theta-alumina, N substituting for O next to an Al-site vacancy, ground-state structure at each charge state q; DD-r2SCAN (remark: not checked against measurements); E(-2/0) - E_VBM: 3.63 eV; pressure coefficient of the energy separation from the VBM up to the (0/-2) level: -10 meV/GPa; rate of change with pressure of EC − ET for the (0/-2) level: 55 meV/GPa